Computed values

| crystal | case | method | remark | logarithm of the equilibrium constant (log_10 K) at 25 °C |
|---|---|---|---|---|
| reaction of [SiO2(OH)2]²⁻ with C2H4O2 in water to give [SiO2(C2H3O2)(OH)]²⁻ and H2O | ligand, in any protonation state: acetate | ωB97M-V/SMD//B3LYP-D4 with 12 explicit outer waters plus a DLPNO-CCSD(T) correction found without them | not checked against measurements, and ωB97M-V/SMD's mean absolute error on binding constants is 1.8 log units | -0.2 |